First-principles data

compound, space group, case, functional, remark, result
Hf3Zr2N5, Cm, "neutral Hf_{Zr} (site 1 of 2), 30-atom cell, chemical potentials of the pure elements", HSE06, doubtful: it includes the strain energy of another functional's geometry, ΔEf -0.01 eV
β-KP2SbSe6, -, "Sr_{K}, 1 out of 4", r2SCAN, -, substitutional energy -1.07 eV
Rb2KTaNb2O9, P3m1, -, N12, -, static k value 27.5
Ti5Ni3, P4/mmm, "(110) surface, 6.3 Å film", SevenNet-0 (machine-learned potential), -, surface energy γ 1.65 J/m2